Calculated properties

| Formula | Case | Method | TS Ru···N distance (bond cleavage) [angstrom] | Imaginary frequency of the transition state (magnitude, rigid slab) [1/cm] | net Bader charge of the adsorbate at the transition state [e] | Zero-point energy contribution to the forward activation barrier [eV] |
|---|---|---|---|---|---|---|
| reaction Ru(Me-amd)2(CO)* → Ru(Me-amd)(CO)* + Me-amd* on Ru(0001) | Me-amd: N,N'-dimethylacetamidinate | rev-vdW-DF2 | 3.46 | 45 | -0.85 | -0.03 |